Calculated properties

Formula & Space group & System & Method & Result \\
\hline
U2Tc3Si5 & P4/mnc & - & r²SCAN & volume per atom 16.5 Å³/atom \\
Li2Cr2O7 (lithium dichromate) & P21/c & - & r2SCAN+rVV10 & volume per atom 11.2 Å³/atom \\
CaBeSi2C3 & P63/mmc & - & r²SCAN & ionisation energy of a hydrogen-like donor 22.1 meV; donor Bohr radius 17.4 Å; total (electronic + ionic) dielectric constant ε_0 for screening of a point charge 18.2 \\
La4Mg6IrSn6(411) slab & Im-3m & - & r²SCAN & surface energy γ 1.02 J/m^2 \\
VTe4 & P4/mcc & - & HSE06 & calculated E_g^dir 0.64 eV \\
YZr3N4 & P63/mmc & - & r²SCAN & volume per atom 12.6 Å³/atom \\
Mg4Rh6GaP6(111) slab & Im-3m & - & RPBE & oxygen adsorption energy calculated with the RPBE functional -0.12 eV; *CO adsorption energy ΔE from RPBE -1.13 eV; energy of adsorption of O minus that of CO using the Hammer–Hansen–Nørskov revised PBE (RPBE) functional 1.01 eV \\
SrMnO3 (strontium manganite) & Pm-3m & (211) face & r²SCAN & WF 4.78 eV \\